r2SCAN with semicore states predicts that an O atom (bonded to 1 In and 2 Ga at 1.84 to 2.28 Å) in a-InGaZnO4 cooled at a rate of 3 × 10¹² K/s (no defects, quench #5) (remark: such values missed their lab check; a learned potential made the glass) has a ¹⁷O QCC (C_Q) of 4.51 MHz.